When a tungsten substitutional on titanium (W_{Ti}) in D019 InTi3 (site fraction 1/18) is calculated with HSE06, the substitutional energy is 0.62 eV.

We ran TM on V substituting for Te (site 2 of 2) in Ag2Te2O7 in Imma (1 in 8) (remark: doubtful: it includes the strain energy of another functional's geometry) and found that its substitutional energy is -4.31 eV.

When a germanium substitutional on silicon (Ge_{Si}) in CoRhSrSi2 in I-4m2 (site fraction 1/10) is calculated with PBEsol, the substitutional energy is 0.31 eV.

When a scandium substitutional on calcium (Sc_{Ca}) (site 1 of 3) in breyite (CaSiO3) in P-1 (site fraction 1/6) is calculated with HSE06, the substitutional energy is 1.52 eV.

We ran PET-OMat-S (machine-learned potential) on a bismuth substitutional on magnesium (Bi_{Mg}) (next to 2 S and 2 Te) in Zn3Mg3S2Te4 in P1 (site fraction 1/9) and found that its substitutional energy is 2.82 eV.

When a silicon substitutional on boron (Si_{B}) in AlIn2BSb4 in Pmm2 (site fraction 1/4) is calculated with LDA (remark: doubtful: it includes the strain energy of another functional's geometry), the substitutional energy is -1.11 eV.

When Pt substituting for Ca in CaCuO2 in P4/mmm (1 in 8) is calculated with r²SCAN, the substitutional energy is 7.74 eV.

We ran r2SCAN+D3(BJ) on Sn substituting for Ga (site 1 of 3) in InGa3S4 in R3m (1 in 12) and found that its substitutional energy is 2.09 eV.

We ran r²SCAN on a phosphorus substitutional on oxygen (P_{O}) (next to 1 Cd and 3 Zn) in ZnCdMg2O4 in P3m1 (site fraction 1/16) and found that its substitutional energy is 4.18 eV.

We ran r²SCAN on a silver substitutional on copper (Ag_{Cu}) in AlCuPt2 in P4/mmm (site fraction 1/8) and found that its substitutional energy is 0.91 eV.

When a carbon substitutional on boron (C_{B}) (site 1 of 3) in Mo2VNbB4 in Amm2 (site fraction 1/12) is calculated with r²SCAN, the substitutional energy is 1.99 eV.

We ran r2SCAN+rVV10 on a tungsten substitutional on molybdenum (W_{Mo}) in Mn3CrMo2 in R-3m (site fraction 1/8) (remark: doubtful: the cells may be in different spin or electronic states, so their differences needn't come from the stated change) and found that its substitutional energy is -2.02 eV.

We ran PET-MAD-S 1.6+D3(BJ) (machine-learned potential) on a germanium substitutional on phosphorus (Ge_{P}) (site 4 of 6) in Ga7P6As in Cm (site fraction 1/12) and found that its substitutional energy is 1.61 eV.

We ran PBEsol on a bismuth substitutional on indium (Bi_{In}) in rock-salt InTe (site fraction 1/16) (remark: doubtful) and found that its substitutional energy is 0.43 eV.

We ran PET-OMat-S (machine-learned potential) on a scandium substitutional on yttrium (Sc_{Y}) in Sn3Rh9Y3Si2 in P-62m (site fraction 1/6) and found that its substitutional energy is 0.22 eV.

We ran rMS-RPBEl on an aluminum substitutional on germanium (Al_{Ge}) in Cu2GeSe3 in P31m (site fraction 1/6) (remark: doubtful: it includes the strain energy of another functional's geometry) and found that its substitutional energy is -2.01 eV.